First-principles data

With HSE06 hybrid DFT, we obtain for an O vacancy with added F near the interface of Al2SiO5 on GaN(0001) (0.8 Å into the amorphous Al2SiO5 from interface 1, the Ga face, (0001), of GaN against Al2SiO5) (remark: one site in one model; shallow levels aren't counted) a charge state with the lowest formation energy at every Fermi level in the GaN gap of 1 e.
Calculations on a Si dangling bond (backed by three N) with added H near the interface of Si3N4 on GaN(1-100) (5.0 Å into the amorphous Si3N4 from interface 2) with r2SCAN meta-GGA (remark: one site in one model; shallow levels aren't counted; a lower structure may be missing; a form with H as a separate proton is probably lower) yield a charge state with the lowest formation energy at every Fermi level in the GaN gap of 0.00 e.
Calculations on S substituted for the threefold-coordinated N of a dangling bond backed by three Ga, near the HfO2/GaN(0001) interface (1.2 Å into the GaN from interface 2, the N face, (000-1), of GaN against HfO2) with r2SCAN meta-GGA (remark: one site in one model; shallow levels aren't counted) yield a charge state with the lowest formation energy at every Fermi level in the GaN gap of 0.00 e.
With r2SCAN meta-GGA, we obtain for near-interface Si_Ga in the pseudomorphic Al0.25Ga0.75N/GaN(0001) heterostructure (3.6 Å into the GaN from interface 1, the Ga face, (0001), of GaN against Al0.25Ga0.75N) (remark: one site in one model; shallow levels aren't counted) a charge state with the lowest formation energy at every Fermi level in the GaN gap of 1 e.